crystal & symmetry & case & theory & remark & IP [eV] & experiment \\
\hline
(0 0 1) tetragonal ErSF surface & P4/nmm & - & r²SCAN & 4f levels left out & 6.98 & - \\
galenobismutite (Bi$_2$PbS$_4$) & - & (1 0 0) slab & r²SCAN+rVV10 & - & 5.33 & - \\
(1 1 $\bar{1}$) monoclinic RuLuO$_4$ surface & P2$_1$/c & - & r²SCAN & - & 6.04 & - \\
(11$\bar{2}$0) rhombohedral ZnMgTeSe surface & R3m & - & r²SCAN+rVV10 & - & 5.73 & - \\
(1 1 1) fluorite-type strontium fluoride surface & - & - & r²SCAN & - & 8.11 & SrF2 (Fm-3m): ionisation energy 10.96 eV (printed as work function, Fermi energy plus half the gap) \\
(0 1 0) orthorhombic ZnPrRbSe$_3$ surface & Cmcm & - & r²SCAN & 4f levels left out & 3.66 & - \\
Na2Te2O5 & C2/c & (10-1) surface & r²SCAN & - & 5.35 & - \\
LuInO3 & Ibca & (111) surface & r²SCAN & - & 6.06 & - \\